P in Si(001) under I at Δμ = −0.38 eV by LDA → surface energy per unit area 0.553 J m⁻², chemical potential at which the surface clears -1.19 eV, mean surface stress -0.0825 N/m, distance to the nearest boundary in the phase diagram 0.78 eV
Ge in Si(001) at +2% strain under I at Δμ = −0.45 eV by r2SCAN → surface energy per unit area 0.754 J m⁻², chemical potential at which the surface clears -1.16 eV, distance to the nearest boundary in the phase diagram 0.58 eV, E_segr -0.0270 eV